formula; theory; R_Ta–I (reacting bond in reactant 1) [Å]; Ta-I Mayer BO (reacting bond, reactant 1); Hirshfeld charge of Ta in the first reactant [e]
TaI5 + SiHCl → Ta(SiHClI)I4 (insertion, gas phase); ωB97X-D3(BJ); 2.61; 1.26; 0.34